{"formula": "orthorhombic In3BP4", "sg": "Amm2", "xc": "r2SCAN", "average electron effective mass [m_e]": 0.11}